Relaxed structures from a DFT study of N on O's site near the interface of amorphous SiO2 on amorphous InGaZnO4

They can include metastable forms and reference structures, such as a clean host or a free molecule. Learned potentials proposed many of the starting structures, and made any amorphous part.

A periodic cell (Ga40In40NO299Si70Zn40, charge -1), relaxed in HSE06:
490
Lattice="11 11 0 -11 11 0 0 0 26.3236" pbc="T T T"
Si -1.687 10.086 0.083
Si 9.303 10.07 0.089
O -3.376 9.972 0.165
O 7.614 9.972 0.17
O 9.753 11.545 0.378
O -1.249 11.561 0.384
O -4.286 12.903 0.406
O 6.714 12.9 0.404
O 1.553 7.503 0.521
O -6.359 14.768 0.547
O 1.547 18.502 0.518
Zn 0.437 5.808 0.582
Zn 8.845 13.145 0.579
Zn -2.159 13.161 0.596
O 4.647 14.766 0.555
Zn 0.429 16.81 0.602
O 2.168 2.509 0.703
Ga -4.723 11.163 0.709
Ga 6.267 11.163 0.715
O 2.168 13.512 0.721
O -8.835 10.473 0.798
O 2.153 10.474 0.809
In -5.605 5.803 0.923
In 5.388 5.806 0.92
O -1.468 6.059 0.978
O -1.476 17.053 1
O -4.344 7.454 1.106
O 6.656 7.452 1.107
O -1.002 9.057 1.157
O -1.021 20.043 1.171
In -2.371 7.608 1.871
Ga 0.922 8.718 1.93
In -2.387 18.597 1.899
Ga 0.918 19.706 1.933
Zn 2.987 3.881 1.975
Zn 2.98 14.885 1.986
O -1.963 3.227 2.159
O 1.037 4.73 2.174
In -9.096 12.012 2.183
In 1.897 12.013 2.201
O -1.959 14.229 2.183
O 1.037 15.738 2.198
O -4.96 10.779 2.464
O 6.029 10.778 2.469
O 4.314 5.413 2.669
Zn -6.395 9.386 2.74
Zn 4.593 9.393 2.749
O 4.303 16.407 2.669
O -8.3 8.462 2.846
O 2.7 8.474 2.848
Ga -0.326 3.607 2.85
Ga -0.324 14.612 2.874
O -0.054 7.484 3.082
O 0.736 10.263 3.112
O -0.048 18.476 3.094
O 0.74 21.253 3.098
O -5.017 13.847 3.177
O 5.975 13.837 3.18
O 0.416 1.996 3.275
O -7.495 10.93 3.34
O 0.424 13.005 3.306
O 3.492 10.944 3.36
O -7.892 13.518 3.409
O 3.105 13.538 3.439
Zn -3.155 13.512 3.484
Zn 7.842 13.502 3.453
O -2.842 8.569 3.631
O 8.156 8.559 3.668
Zn 3.646 6.998 3.765
Ga -5.454 15.516 3.799
Ga 5.536 15.507 3.795
Zn 3.644 17.991 3.754
O -3.999 5.606 3.891
Zn 0.781 5.899 3.894
Zn -3.594 10.315 3.85
Zn 7.394 10.308 3.854
O -3.993 16.624 3.935
Zn 0.782 16.902 3.931
In -5.973 12.204 3.998
In 5.017 12.209 4.015
Ga -8.779 9.866 4.161
Ga 2.213 9.863 4.174
O 8.543 11.848 4.219
O -2.458 11.853 4.243
O -5.872 8.206 4.26
O 5.124 8.219 4.269
O -0.668 4.526 4.476
O -0.658 15.523 4.506
In -0.378 0.625 4.637
In -0.379 11.628 4.659
Zn -4.172 7.4 4.82
In -1.067 8.166 4.778
In -1.053 19.174 4.785
O 2.392 6.128 4.91
Zn 6.828 7.405 4.886
O 2.411 17.133 4.944
Ga -8.458 13.201 5.151
Ga 2.537 13.206 5.175
O -4.852 10.884 5.253
O 6.148 10.905 5.256
In -2.6 4.958 5.358
O -9.277 11.552 5.36
O 1.721 11.562 5.399
O -6.257 15.58 5.448
In -2.605 15.948 5.396
O 4.754 15.593 5.459
O -3.716 14.174 5.581
O 7.284 14.182 5.577
O -8.373 9.014 5.705
O 2.593 9.01 5.717
O -0.459 9.841 5.705
O -0.405 20.84 5.707
O -2.453 6.97 5.792
O -2.395 17.956 5.833
O -6.762 12.87 5.866
O 4.24 12.903 5.894
Zn -5.952 9.317 5.974
Zn 5.052 9.324 5.979
O 0.161 7.017 6.109
O 0.193 18.018 6.106
O 1.825 3.57 6.169
O -0.906 1.865 6.292
Zn -0.143 3.662 6.334
Ga 3.114 4.963 6.27
In 7.922 12.276 6.346
O -0.91 12.87 6.312
O 1.85 14.568 6.251
Ga 3.14 15.977 6.298
In -3.088 12.272 6.367
Zn -0.143 14.661 6.352
Ga 1.862 7.53 6.544
Ga 1.892 18.534 6.527
Ga 5.64 14.538 6.74
Ga -5.386 14.544 6.752
O 6.257 7.97 6.924
O -4.791 7.96 6.97
In -9.027 10.487 7.234
O -1.577 4.801 7.266
In 1.995 10.477 7.269
O -1.557 15.797 7.296
O 2.976 6.372 7.412
O -2.826 10.517 7.424
O 8.203 10.508 7.361
Ga -0.981 6.622 7.537
O 4.234 10.186 7.535
O 2.992 17.384 7.456
Ga -0.988 17.632 7.509
Zn -0.964 9.826 7.585
O -6.763 10.163 7.555
Ga -6.528 11.99 7.617
Ga 4.485 12.001 7.631
O -4.898 12.852 7.593
O 6.119 12.853 7.594
Zn -0.95 20.827 7.58
O -4.424 4.917 7.684
O -4.416 15.929 7.663
Ga -3.485 8.862 7.875
Ga 7.537 8.874 7.869
O -7.053 14.85 7.853
O 3.975 14.893 7.898
O -8.295 12.266 8.097
O -1.8 8.129 8.24
O 1.585 8.608 8.206
O 2.724 12.274 8.16
O 1.588 19.628 8.186
Zn -0.65 1.659 8.331
Zn -0.666 12.655 8.346
O -1.778 19.137 8.254
Zn -5.3 6.638 8.399
Zn 5.724 6.647 8.405
O 0.3 10.983 8.44
O -2.546 13.246 8.449
O 8.471 13.231 8.434
Ga 2.377 3.003 8.502
O -10.699 10.983 8.454
Ga 2.376 14.024 8.467
Ga -3.037 4.037 8.592
Ga -3.064 15.047 8.619
O 0.536 3.27 8.701
O 0.544 14.258 8.739
O 0.349 6.171 8.8
O 0.363 17.165 8.789
In 2.358 6.915 9.419
O 4.403 7.716 9.394
Ga -4.259 12.53 9.408
Ga 6.786 12.506 9.4
In 2.292 17.973 9.409
O -6.65 7.65 9.512
O -4.167 9.152 9.579
O 6.871 9.234 9.553
Ga -0.203 4.683 9.678
In -6.268 9.639 9.68
In 4.755 9.657 9.697
O -6.009 11.731 9.664
O 5.009 11.748 9.664
Ga -0.221 15.683 9.665
Zn 4.818 15.089 9.823
Zn -6.248 15.16 9.84
O -2.048 4.872 9.925
O -4.433 14.348 9.923
O 6.614 14.32 9.927
O -2.05 15.876 9.943
Zn 0.911 9.607 9.988
Zn 0.922 20.649 9.999
O -7.956 13.957 10.264
O 3.107 14.019 10.254
O -4.688 6.154 10.431
O -4.587 17.327 10.432
N 3.549 5.565 10.549
O 3.507 16.56 10.573
O 2.856 10.133 10.734
O -8.14 10.12 10.761
O -0.71 10.365 10.836
O 7.657 11.746 10.826
O -3.37 11.762 10.821
In -2.676 9.748 10.866
In 8.348 9.722 10.888
O 10.313 10.347 10.88
In 3.149 12.121 11.011
O 1.383 8.007 11.118
In -7.848 12.112 11.068
O 1.398 18.99 11.104
Ga -3.051 5.828 11.214
Ga -3.028 16.868 11.234
O 0.52 4.947 11.349
Ga -6.205 6.74 11.317
Ga 4.803 6.741 11.28
O 0.541 15.964 11.328
O -1.213 2.478 11.473
Zn 2.435 4.379 11.534
O -1.228 13.497 11.453
Zn 2.376 15.288 11.531
O -1.994 7.242 11.678
O -1.946 18.269 11.698
In -3.258 13.685 11.802
In 7.76 13.655 11.812
Ga -0.399 0.874 11.905
Ga -0.403 11.889 11.857
O 1.29 12.584 12.003
O 1.294 1.537 12.069
O -6.243 8.476 12.084
O 4.757 8.493 12.056
In 0.15 6.882 12.36
O -5.254 13.492 12.382
O 5.746 13.495 12.361
In 0.147 17.9 12.369
Zn -0.404 3.817 12.643
O -3.39 4.624 12.571
Zn -0.42 14.826 12.625
O -3.393 15.646 12.572
In -8.288 8.9 12.737
In 2.702 8.88 12.714
O -3.426 9.492 12.777
O 7.577 9.482 12.794
O -7.36 12.135 13.123
O 3.631 12.144 13.075
O 4.588 16.703 13.078
O 4.607 5.724 13.175
O 2.198 6.852 13.426
O -1.048 11.027 13.421
O 2.211 17.846 13.394
O 2.471 4.172 13.487
Zn -2.475 7.911 13.496
Ga -5.226 9.197 13.533
Ga 5.764 9.18 13.518
O 9.943 11.008 13.462
Si 5.144 12.538 13.549
O 2.481 15.162 13.463
Zn -2.471 18.913 13.53
Si -5.845 12.542 13.579
O -0.751 5.482 13.675
O -0.59 8.37 13.708
O -5.041 11.128 13.7
O 5.945 11.126 13.678
Zn -3.065 11.203 13.728
O -0.736 16.477 13.669
O -9.61 10.081 13.79
O 1.389 10.107 13.763
Zn 7.922 11.188 13.764
O -0.582 19.355 13.753
Si 3.142 5.623 13.931
In -5.028 15.243 13.907
In 5.987 15.224 13.894
Si 3.143 16.612 13.9
In 1.944 2.104 14.031
O -2.74 13.093 14.007
In 1.931 13.055 14.004
O 8.25 13.083 14.024
O -0.122 2.678 14.184
Si -0.143 9.855 14.153
O -0.113 13.677 14.16
Si -0.14 20.845 14.19
O -4.279 7.794 14.419
O 6.712 7.784 14.43
O -6.887 9.211 14.533
O 4.11 9.206 14.524
O -5.834 13.547 14.813
O 5.151 13.543 14.786
Si -1.517 2.535 14.998
Si -1.507 13.535 14.982
Si -1.222 5.436 15.214
Si -1.217 16.437 15.208
O -2.307 17.63 15.449
O -4.631 5.333 15.511
O 3.399 5.642 15.532
O -2.31 6.63 15.462
O -4.604 16.311 15.545
O 3.437 16.631 15.49
O -1.899 4.011 15.561
Si -3.952 6.743 15.63
O -1.88 15.008 15.554
Si -3.953 17.734 15.64
O -0.622 10.01 15.713
O -0.605 21.008 15.752
O -8.88 13.003 16.006
O 2.136 12.992 15.976
O 0.066 5.653 16.149
Si -6.919 9.689 16.093
Si 4.086 9.679 16.083
O 0.068 16.666 16.145
O -1.267 1.533 16.238
O -1.256 12.53 16.218
O -5.602 10.597 16.307
O 5.4 10.594 16.297
O -8.231 10.508 16.524
O 2.774 10.5 16.519
O -3.087 10.767 16.501
O 7.915 10.759 16.496
Si -1.478 10.994 16.659
Si 9.521 10.996 16.678
Si 3.6 5.12 17.047
Si 3.617 16.117 17.017
O -4.32 7.407 17.054
O 6.687 7.4 17.066
O -6.754 8.455 17.108
O 4.256 8.45 17.103
Si 2.497 11.983 17.142
O -6.604 14.739 17.098
O 4.413 14.737 17.078
Si -8.511 11.987 17.161
Si -4.471 11.189 17.267
Si 6.528 11.183 17.26
O -4.674 12.785 17.427
O 6.331 12.781 17.417
O 2.122 15.963 17.645
Si 0.603 16.507 17.642
O 2.11 4.962 17.687
Si 0.591 5.507 17.651
Si -5.711 7.497 17.875
Si 5.292 7.493 17.881
Si 4.977 13.52 17.946
O 4.48 6.111 17.986
O -7.197 12.407 18.029
O 3.807 12.41 18.014
Si -6.029 13.521 17.957
O 4.485 17.109 17.964
O -1.047 10.748 18.186
O 9.936 10.754 18.21
O -9.707 11.896 18.247
O 1.298 11.911 18.224
O 0.551 7 18.288
O 0.567 17.995 18.289
O -0.4 4.545 18.503
O -0.378 15.54 18.5
O -4.522 10.536 18.747
O 6.476 10.536 18.742
Si -0.052 11.697 19.045
Si -0.06 0.696 19.066
O -0.891 2.063 19.295
O -5.246 8.074 19.326
O 5.754 8.077 19.331
O -0.889 13.06 19.278
O -5.645 14.079 19.436
O 5.355 14.082 19.426
O 2.59 8.123 19.595
O 2.598 19.107 19.606
Si 1.152 7.388 19.719
Si 1.157 18.38 19.725
Si -0.648 3.574 19.765
Si -0.641 14.567 19.759
Si -5.125 9.598 19.902
Si 5.875 9.601 19.902
O -6.652 9.951 20.331
O 4.348 9.956 20.33
O 3.124 3.998 20.469
O 0.167 8.398 20.506
O -10.721 11.027 20.488
O 0.293 11.03 20.466
O 3.121 14.992 20.457
O 0.173 19.393 20.508
O 1.361 6.037 20.564
O 1.355 17.026 20.569
O 0.654 3.533 20.705
O -1.893 4.094 20.683
O 0.656 14.519 20.708
Si -6.294 14.835 20.683
Si 4.703 14.833 20.676
O -1.885 15.086 20.679
O 5.268 5.345 20.877
Si -7.664 8.819 20.864
Si 3.332 8.824 20.856
O 5.26 16.343 20.874
Si 1.779 4.587 21.103
Si 1.779 15.576 21.104
Si 0.618 9.723 21.334
O -4.271 9.771 21.251
O 6.73 9.775 21.251
Si 0.618 20.715 21.345
O -6.948 7.649 21.74
O 4.044 7.649 21.728
O -8.81 9.575 21.715
O 2.188 9.578 21.712
O -6.029 13.992 22.034
O 4.967 13.988 22.026
Si -5.985 6.397 22.071
Si 5.011 6.402 22.067
Si -2.18 3.962 22.267
Si -2.179 14.955 22.263
O -4.521 6.95 22.416
O 6.469 6.964 22.419
O -3.451 14.01 22.526
O 7.539 14.031 22.531
O 1.911 4.751 22.696
O -0.164 9.811 22.721
O 1.922 15.737 22.697
O -0.157 20.789 22.738
O -2.1 8.037 22.829
Si -4.235 10.356 22.775
Si 6.77 10.358 22.775
O -2.102 19.027 22.826
O -4.918 11.818 22.887
O 6.094 11.822 22.881
O -0.85 3.423 23
O -2.457 5.412 22.984
Si -4.881 13.416 23
Si 6.115 13.42 22.999
O -0.848 14.433 23.009
O -2.476 16.405 22.971
O -2.654 10.603 23.078
O 8.353 10.594 23.079
Si -3.142 6.876 23.206
Si -3.149 17.87 23.202
O 4.366 5.574 23.329
O 4.372 16.569 23.334
Si -1.563 9.467 23.399
Si 9.436 9.453 23.405
O -4.881 9.344 23.828
O 6.119 9.354 23.832
Si 2.917 5.077 23.898
Si 2.921 16.075 23.902
O -5.207 13.886 24.517
O 5.782 13.882 24.516
Si -0.437 3.457 24.569
Si -0.442 14.468 24.58
O 2.368 6.359 24.736
O 2.368 17.36 24.731
O 0.734 2.376 24.813
O 2.965 3.708 24.773
O -3.413 6.911 24.811
O 0.728 13.388 24.832
O 2.963 14.712 24.789
O -3.416 17.906 24.809
O -1.314 9.409 24.982
O -1.329 20.385 24.991
O -8.168 9.096 25.069
O 2.825 9.101 25.073
O -8.017 11.938 25.081
O 2.972 11.942 25.094
O -0.115 4.948 25.159
O -0.121 15.96 25.171
O -1.866 3.189 25.323
O -1.871 14.199 25.333
Si 2.245 2.379 25.413
Si 2.24 13.384 25.428
In -2.304 5.272 25.641
In -4.809 8.451 25.627
In 6.193 8.452 25.627
Si 2.751 7.596 25.714
In -2.308 16.281 25.654
Si 2.75 18.594 25.713
Si -7.829 10.499 25.863
Si 3.161 10.502 25.873
Si -5.052 14.221 26.089
Si 5.948 14.218 26.088
O -6.699 7.293 26.196
O 4.305 7.3 26.188
O -4.129 4.558 26.307
O -6.222 10.327 26.298
O 4.767 10.331 26.306
O -4.131 15.56 26.318
